Calculated properties

NiSc3C4 in No. 71, structure optimized with r2SCAN, axes chosen so that c > b > a
functional: HSE06 + Boltzmann transport with a constant mean free path
remark: the same calculation in r2SCAN missed its lab check; the mean Hall coefficient's sign depends on the scattering that is assumed; so anisotropic that a polycrystal's value can lie far from the mean
295 K ordinary Hall coeff. (low field, B along a, − for electrons, + for holes): 24.2 ×10⁻¹⁰ m³/C
ordinary RH at 295 K (H ∥ b, low-field limit, negative if electron-like): 2.01 ×10⁻¹⁰ m³/C
low-field ordinary RH (295 K, H ∥ c): 3.88 ×10⁻¹⁰ m³/C
ordinary Hall coefficient R0 in the weak-field limit at 295 K, averaged over directions (negative for electron-like carriers): 10.0 ×10⁻¹⁰ m³/C

PdHf2H2 in No. 139, geometry optimized at the r²SCAN level
functional: r²SCAN + spin-orbit coupling + Boltzmann transport with a constant mean free path
remark: the same calculation in r2SCAN missed its lab check; a component's sign depends on the scattering that is assumed
295 K ordinary Hall coeff. (low field, B along a, − for electrons, + for holes): -1.42 ×10⁻¹⁰ m³/C
low-field ordinary RH (295 K, H ∥ c): -0.408 ×10⁻¹⁰ m³/C
ordinary Hall coefficient R0 in the weak-field limit at 295 K, averaged over directions (negative for electron-like carriers): -1.08 ×10⁻¹⁰ m³/C

Hg2Ca3 in No. 127, geometry optimized at the r²SCAN level
functional: PBEsol + Boltzmann transport with a constant mean free path
remark: the same calculation in r2SCAN missed its lab check
295 K ordinary Hall coeff. (low field, B along a, − for electrons, + for holes): -2.07 ×10⁻¹⁰ m³/C
low-field ordinary RH (295 K, H ∥ c): 4.33 ×10⁻¹⁰ m³/C
ordinary Hall coefficient R0 in the weak-field limit at 295 K, averaged over directions (negative for electron-like carriers): 0.066 ×10⁻¹⁰ m³/C

Tl-1212 Cu2CaSr2TlO7, geometry optimized at the r²SCAN level
functional: LAK + Boltzmann transport with a constant relaxation time
remark: the same calculation in r2SCAN missed its lab check on Hall coefficients for a constant mean free path; a component's sign depends on the scattering that is assumed; so anisotropic that a polycrystal's value can lie far from the mean; numerically unsure, as it hardly conducts in one direction
295 K ordinary Hall coeff. (low field, B along a, − for electrons, + for holes): -22.0 ×10⁻¹⁰ m³/C
low-field ordinary RH (295 K, H ∥ c): 2.78 ×10⁻¹⁰ m³/C
ordinary Hall coefficient R0 in the weak-field limit at 295 K, averaged over directions (negative for electron-like carriers): -13.8 ×10⁻¹⁰ m³/C

Chevrel phase Mo6CaS8, geometry optimized at the r²SCAN level
functional: LAK + Boltzmann transport with a constant relaxation time
remark: the same calculation in r2SCAN missed its lab check on Hall coefficients for a constant mean free path
295 K ordinary Hall coeff. (low field, B along a, − for electrons, + for holes): 9.12 ×10⁻¹⁰ m³/C
low-field ordinary RH (295 K, H ∥ c): 13.7 ×10⁻¹⁰ m³/C
ordinary Hall coefficient R0 in the weak-field limit at 295 K, averaged over directions (negative for electron-like carriers): 10.6 ×10⁻¹⁰ m³/C

Y5S7 in No. 12, relaxed using the r2SCAN functional, b the shortest axis and a the longest
functional: r²SCAN + Boltzmann transport with a constant relaxation time
remark: this method missed its lab check on Hall coefficients for a constant mean free path; a component's sign depends on the scattering that is assumed; so anisotropic that a polycrystal's value can lie far from the mean
ordinary Hall coefficient R0 in the weak-field limit at 295 K, averaged over directions (negative for electron-like carriers): -11.5 ×10⁻¹⁰ m³/C

mitrofanovite Pt3Te4, geometry optimized at the r²SCAN level
functional: r²SCAN + Boltzmann transport with a constant mean free path
remark: this method missed its lab check; without dispersion, so weakly bound layers or chains may lie too far apart; so anisotropic that a polycrystal's value can lie far from the mean
295 K ordinary Hall coeff. (low field, B along a, − for electrons, + for holes): 3.52 ×10⁻¹⁰ m³/C
low-field ordinary RH (295 K, H ∥ c): 4.70 ×10⁻¹⁰ m³/C
ordinary Hall coefficient R0 in the weak-field limit at 295 K, averaged over directions (negative for electron-like carriers): 3.91 ×10⁻¹⁰ m³/C

Ga2Ni4La3 in No. 12, relaxed using the r2SCAN functional, b the shortest axis and a the longest
functional: PBEsol + Boltzmann transport with a constant mean free path
remark: the same calculation in r2SCAN missed its lab check
ordinary Hall coefficient R0 in the weak-field limit at 295 K, averaged over directions (negative for electron-like carriers): 1.41 ×10⁻¹⁰ m³/C

Hf5GaSn3 in P63/mcm, r2SCAN structure
functional: PBEsol + Boltzmann transport with a constant relaxation time
remark: the same calculation in r2SCAN missed its lab check on Hall coefficients for a constant mean free path; so anisotropic that a polycrystal's value can lie far from the mean
295 K ordinary Hall coeff. (low field, B along a, − for electrons, + for holes): -0.125 ×10⁻¹⁰ m³/C
low-field ordinary RH (295 K, H ∥ c): 2.25 ×10⁻¹⁰ m³/C
ordinary Hall coefficient R0 in the weak-field limit at 295 K, averaged over directions (negative for electron-like carriers): 0.666 ×10⁻¹⁰ m³/C

CdMo6S8 in R-3, r2SCAN structure
functional: r²SCAN + spin-orbit coupling + Boltzmann transport with a constant mean free path
remark: the same calculation in r2SCAN missed its lab check
295 K ordinary Hall coeff. (low field, B along a, − for electrons, + for holes): 1.29 ×10⁻¹⁰ m³/C
low-field ordinary RH (295 K, H ∥ c): -5.44 ×10⁻¹⁰ m³/C
ordinary Hall coefficient R0 in the weak-field limit at 295 K, averaged over directions (negative for electron-like carriers): -0.951 ×10⁻¹⁰ m³/C

parkerite-type Bi2Ni3Se2, crystal structure from r²SCAN, lattice constants ordered c < b < a
functional: PBEsol + Boltzmann transport with a constant relaxation time
remark: the same calculation in r2SCAN missed its lab check on Hall coefficients for a constant mean free path
ordinary Hall coefficient R0 in the weak-field limit at 295 K, averaged over directions (negative for electron-like carriers): 3.18 ×10⁻¹⁰ m³/C

In4PdSr in No. 63, r2SCAN-optimized geometry with lattice parameters a < c < b
functional: HSE06 + Boltzmann transport with a constant mean free path
remark: the same calculation in r2SCAN missed its lab check; a component's sign depends on the scattering that is assumed
295 K ordinary Hall coeff. (low field, B along a, − for electrons, + for holes): 0.928 ×10⁻¹⁰ m³/C
ordinary RH at 295 K (H ∥ b, low-field limit, negative if electron-like): 1.08 ×10⁻¹⁰ m³/C
low-field ordinary RH (295 K, H ∥ c): 1.96 ×10⁻¹⁰ m³/C
ordinary Hall coefficient R0 in the weak-field limit at 295 K, averaged over directions (negative for electron-like carriers): 1.32 ×10⁻¹⁰ m³/C

Ni7Lu3B2 in No. 194, geometry optimized at the r²SCAN level
functional: HSE06 + Boltzmann transport with a constant mean free path
remark: the same calculation in r2SCAN missed its lab check
295 K ordinary Hall coeff. (low field, B along a, − for electrons, + for holes): -3.00 ×10⁻¹⁰ m³/C
low-field ordinary RH (295 K, H ∥ c): -4.73 ×10⁻¹⁰ m³/C
ordinary Hall coefficient R0 in the weak-field limit at 295 K, averaged over directions (negative for electron-like carriers): -3.58 ×10⁻¹⁰ m³/C

NiHf2P in No. 11, r2SCAN-relaxed structure, b < a < c
functional: r²SCAN + spin-orbit coupling + Boltzmann transport with a constant relaxation time
remark: the same calculation in r2SCAN missed its lab check on Hall coefficients for a constant mean free path; a component's sign depends on the scattering that is assumed; so anisotropic that a polycrystal's value can lie far from the mean
ordinary Hall coefficient R0 in the weak-field limit at 295 K, averaged over directions (negative for electron-like carriers): 3.30 ×10⁻¹⁰ m³/C

La3Pt4 in R-3, r2SCAN structure
functional: PBEsol + Boltzmann transport with a constant mean free path
remark: the same calculation in r2SCAN missed its lab check; the mean Hall coefficient's sign depends on the scattering that is assumed
295 K ordinary Hall coeff. (low field, B along a, − for electrons, + for holes): -4.55 ×10⁻¹⁰ m³/C
low-field ordinary RH (295 K, H ∥ c): 6.46 ×10⁻¹⁰ m³/C
ordinary Hall coefficient R0 in the weak-field limit at 295 K, averaged over directions (negative for electron-like carriers): -0.877 ×10⁻¹⁰ m³/C

fluorite-type Ga2Au, geometry optimized at the r²SCAN level
functional: HSE06 + Boltzmann transport with a constant mean free path
remark: the same calculation in r2SCAN missed its lab check
ordinary RH at 295 K (low-field limit, negative if electron-like): 0.178 ×10⁻¹⁰ m³/C

Sn2Ru in No. 140, geometry optimized at the r²SCAN level
functional: r²SCAN + Boltzmann transport with a constant mean free path
remark: this method missed its lab check; a component's sign depends on the scattering that is assumed
295 K ordinary Hall coeff. (low field, B along a, − for electrons, + for holes): 1.65 ×10⁻¹⁰ m³/C
low-field ordinary RH (295 K, H ∥ c): 1.45 ×10⁻¹⁰ m³/C
ordinary Hall coefficient R0 in the weak-field limit at 295 K, averaged over directions (negative for electron-like carriers): 1.58 ×10⁻¹⁰ m³/C

Ga4Pt13Y6 in No. 229, geometry optimized at the r²SCAN level
functional: LAK + Boltzmann transport with a constant relaxation time
remark: the same calculation in r2SCAN missed its lab check on Hall coefficients for a constant mean free path; the mean Hall coefficient's sign depends on the scattering that is assumed
ordinary RH at 295 K (low-field limit, negative if electron-like): -5.48 ×10⁻¹⁰ m³/C

fcc iridium in No. 225, geometry optimized at the r²SCAN level
functional: PBEsol + Boltzmann transport with a constant mean free path
remark: the same calculation in r2SCAN missed its lab check; the mean Hall coefficient's sign depends on the scattering that is assumed
ordinary RH at 295 K (low-field limit, negative if electron-like): -0.107 ×10⁻¹⁰ m³/C

La2BiO2 in I4/mmm, r2SCAN structure
functional: PBEsol + Boltzmann transport with a constant relaxation time
remark: the same calculation in r2SCAN missed its lab check on Hall coefficients for a constant mean free path; so anisotropic that a polycrystal's value can lie far from the mean; numerically unsure, as it hardly conducts in one direction
295 K ordinary Hall coeff. (low field, B along a, − for electrons, + for holes): 12.1 ×10⁻¹⁰ m³/C
low-field ordinary RH (295 K, H ∥ c): 0.510 ×10⁻¹⁰ m³/C
ordinary Hall coefficient R0 in the weak-field limit at 295 K, averaged over directions (negative for electron-like carriers): 8.25 ×10⁻¹⁰ m³/C

InRhLa in No. 189, geometry optimized at the r²SCAN level
functional: HSE06 + Boltzmann transport with a constant mean free path
remark: the same calculation in r2SCAN missed its lab check; a component's sign depends on the scattering that is assumed
295 K ordinary Hall coeff. (low field, B along a, − for electrons, + for holes): -1.58 ×10⁻¹⁰ m³/C
low-field ordinary RH (295 K, H ∥ c): 0.074 ×10⁻¹⁰ m³/C
ordinary Hall coefficient R0 in the weak-field limit at 295 K, averaged over directions (negative for electron-like carriers): -1.03 ×10⁻¹⁰ m³/C

Ti6O in P-31c, r2SCAN structure
functional: LAK + Boltzmann transport with a constant relaxation time
remark: the same calculation in r2SCAN missed its lab check on Hall coefficients for a constant mean free path
295 K ordinary Hall coeff. (low field, B along a, − for electrons, + for holes): 3.54 ×10⁻¹⁰ m³/C
low-field ordinary RH (295 K, H ∥ c): -4.93 ×10⁻¹⁰ m³/C
ordinary Hall coefficient R0 in the weak-field limit at 295 K, averaged over directions (negative for electron-like carriers): 0.719 ×10⁻¹⁰ m³/C

Ir2Y5 in No. 15, relaxed using the r2SCAN functional, b the shortest axis and a the longest
functional: LAK + Boltzmann transport with a constant mean free path
remark: the same calculation in r2SCAN missed its lab check; a component's sign depends on the scattering that is assumed
ordinary Hall coefficient R0 in the weak-field limit at 295 K, averaged over directions (negative for electron-like carriers): -3.12 ×10⁻¹⁰ m³/C

PbCdNa2 in No. 216, geometry optimized at the r²SCAN level
functional: PBEsol + Boltzmann transport with a constant mean free path
remark: the same calculation in r2SCAN missed its lab check
ordinary RH at 295 K (low-field limit, negative if electron-like): -12.9 ×10⁻¹⁰ m³/C

K2Ni12As7 in P-6, r2SCAN structure
functional: PBEsol + Boltzmann transport with a constant mean free path
remark: the same calculation in r2SCAN missed its lab check; the mean Hall coefficient's sign depends on the scattering that is assumed; so anisotropic that a polycrystal's value can lie far from the mean
295 K ordinary Hall coeff. (low field, B along a, − for electrons, + for holes): -3.16 ×10⁻¹⁰ m³/C
low-field ordinary RH (295 K, H ∥ c): 1.31 ×10⁻¹⁰ m³/C
ordinary Hall coefficient R0 in the weak-field limit at 295 K, averaged over directions (negative for electron-like carriers): -1.67 ×10⁻¹⁰ m³/C

L21 SnHfNi2, geometry optimized at the r²SCAN level
functional: LAK + Boltzmann transport with a constant mean free path
remark: the same calculation in r2SCAN missed its lab check
ordinary RH at 295 K (low-field limit, negative if electron-like): 3.38 ×10⁻¹⁰ m³/C

EuGe2-type barium disilicide, geometry optimized at the r²SCAN level
functional: r²SCAN + spin-orbit coupling + Boltzmann transport with a constant mean free path
remark: the same calculation in r2SCAN missed its lab check
295 K ordinary Hall coeff. (low field, B along a, − for electrons, + for holes): -0.160 ×10⁻¹⁰ m³/C
low-field ordinary RH (295 K, H ∥ c): -3.29 ×10⁻¹⁰ m³/C
ordinary Hall coefficient R0 in the weak-field limit at 295 K, averaged over directions (negative for electron-like carriers): -1.20 ×10⁻¹⁰ m³/C

NiNbSi in No. 62, r2SCAN-relaxed structure, b < a < c
functional: r²SCAN + spin-orbit coupling + Boltzmann transport with a constant mean free path
remark: the same calculation in r2SCAN missed its lab check; a component's sign depends on the scattering that is assumed
295 K ordinary Hall coeff. (low field, B along a, − for electrons, + for holes): 1.28 ×10⁻¹⁰ m³/C
ordinary RH at 295 K (H ∥ b, low-field limit, negative if electron-like): -1.76 ×10⁻¹⁰ m³/C
low-field ordinary RH (295 K, H ∥ c): -4.28 ×10⁻¹⁰ m³/C
ordinary Hall coefficient R0 in the weak-field limit at 295 K, averaged over directions (negative for electron-like carriers): -1.58 ×10⁻¹⁰ m³/C

C49 zirconium disilicide, crystal structure from r2SCAN, cell edges c, a, b in order of increasing length
functional: r²SCAN + spin-orbit coupling + Boltzmann transport with a constant relaxation time
remark: the same calculation in r2SCAN missed its lab check on Hall coefficients for a constant mean free path; a component's sign depends on the scattering that is assumed; so anisotropic that a polycrystal's value can lie far from the mean
295 K ordinary Hall coeff. (low field, B along a, − for electrons, + for holes): -15.5 ×10⁻¹⁰ m³/C
ordinary RH at 295 K (H ∥ b, low-field limit, negative if electron-like): -1.30 ×10⁻¹⁰ m³/C
low-field ordinary RH (295 K, H ∥ c): -19.3 ×10⁻¹⁰ m³/C
ordinary Hall coefficient R0 in the weak-field limit at 295 K, averaged over directions (negative for electron-like carriers): -12.1 ×10⁻¹⁰ m³/C

Pd2Sb in Cmc21, r2SCAN structure, axes a < c < b
functional: r²SCAN + Boltzmann transport with a constant mean free path
remark: this method missed its lab check; a component's sign depends on the scattering that is assumed; the bands' parts of the mean Hall coefficient nearly cancel, so unequal scattering could change even its sign
295 K ordinary Hall coeff. (low field, B along a, − for electrons, + for holes): -11.7 ×10⁻¹⁰ m³/C
ordinary RH at 295 K (H ∥ b, low-field limit, negative if electron-like): 5.41 ×10⁻¹⁰ m³/C
low-field ordinary RH (295 K, H ∥ c): 2.12 ×10⁻¹⁰ m³/C
ordinary Hall coefficient R0 in the weak-field limit at 295 K, averaged over directions (negative for electron-like carriers): -1.39 ×10⁻¹⁰ m³/C

PdMgY in No. 189, geometry optimized at the r²SCAN level
functional: HSE06 + Boltzmann transport with a constant mean free path
remark: the same calculation in r2SCAN missed its lab check; the mean Hall coefficient's sign depends on the scattering that is assumed; so anisotropic that a polycrystal's value can lie far from the mean
295 K ordinary Hall coeff. (low field, B along a, − for electrons, + for holes): -0.367 ×10⁻¹⁰ m³/C
low-field ordinary RH (295 K, H ∥ c): -0.201 ×10⁻¹⁰ m³/C
ordinary Hall coefficient R0 in the weak-field limit at 295 K, averaged over directions (negative for electron-like carriers): -0.312 ×10⁻¹⁰ m³/C

RuZrSi in No. 189, geometry optimized at the r²SCAN level
functional: HSE06 + Boltzmann transport with a constant mean free path
remark: the same calculation in r2SCAN missed its lab check; so anisotropic that a polycrystal's value can lie far from the mean
295 K ordinary Hall coeff. (low field, B along a, − for electrons, + for holes): -4.16 ×10⁻¹⁰ m³/C
low-field ordinary RH (295 K, H ∥ c): -3.63 ×10⁻¹⁰ m³/C
ordinary Hall coefficient R0 in the weak-field limit at 295 K, averaged over directions (negative for electron-like carriers): -3.98 ×10⁻¹⁰ m³/C